CuBSSe (Cc), (010) surface, 10.8 Å film
functional: PBEsol+D3(BJ)
ionization potential: 5.27 eV

beta-Ga2Se3 (Cc), Sc substituting for Ga (site 2 of 2), 1 in 20
functional: LDA
remark: doubtful: it includes the strain energy of another functional's geometry
substitution energy: -1.67 eV

Ca2Ni3P4 (P-4m2), Co substituting for Ni (site 1 of 3), 1 in 12
functional: PBEsol
substitution energy: 0.16 eV

V<sub>7</sub>Co (Im-3m), Ti-on-vanadium substitution (next to 8 V), 1 in 28
functional: PBEsol
substitution energy: 0.48 eV

In<sub>2</sub>Se<sub>5</sub>(100) surface (I4/m), 7.3 Å film
functional: r²SCAN
ionization potential: 6.18 eV

LaIrAl<sub>2</sub>(11-20) surface (R3m), 8.7 Å film
functional: PBEsol
surface energy: 1.34 J/m²

WPt<sub>5</sub> (Cmmm), neutral vacant Pt site (site 1 of 3), 36-atom cell, Pt-rich
functional: r2SCAN+SOC
remark: doubtful: it includes the strain energy of another functional's geometry
defect formation energy: 0.82 eV

IrGaAl<sub>4</sub> (Fddd), Ru-on-Ir substitution, 1 in 4
functional: N12
substitution energy: 1.15 eV

HfSnPtS6 (P312)
functional: r2SCAN+rVV10
lattice constant a: 6.209 Å
lattice constant c: 5.977 Å
density: 5.697 g/cm³
mean distance to the nearest neighbour: 2.442 Å
mean spacing of the layers: 5.977 Å

MnNiSe<sub>3</sub> (R-3)
functional: PBEsol+SOC
remark: not the ground state
theoretical band gap: 0.00 eV

SrLaAgIn(110) surface (F-43m), 8.2 Å film
functional: HSEsol+SOC
remark: doubtful: it includes the strain energy of another functional's geometry
surface energy: 0.73 J/m²

tetragonal Pt<sub>3</sub>Al (P4/mbm), Rh-on-Al substitution, 1 in 8
functional: r2SCAN+SOC
remark: doubtful: it includes the strain energy of another functional's geometry
substitution energy: 3.76 eV

FrCuO(100) surface (Cmcm), 15.2 Å film
functional: MS0
remark: doubtful: it includes the strain energy of another functional's geometry
surface energy: 0.21 J/m²

Hf<sub>2</sub>CuGa<sub>2</sub>(100) surface (P4/mbm), 6.3 Å film
functional: BEEF-vdW
remark: doubtful: it includes the strain energy of another functional's geometry
surface energy: 1.92 J/m²

Hf<sub>2</sub>W<sub>2</sub>C<sub>3</sub>Si (P6<sub>3</sub>/mmc)
functional: mBEEF
density of states within about 0.4 eV of the Fermi level: 0.344 states/eV per atom

V<sub>5</sub>Ga<sub>2</sub>Si (I4/mcm), Al-on-Ga substitution, 12.5% Al
functional: optPBE-vdW
density of states within about 0.4 eV of the Fermi level: 0.631 states/eV per atom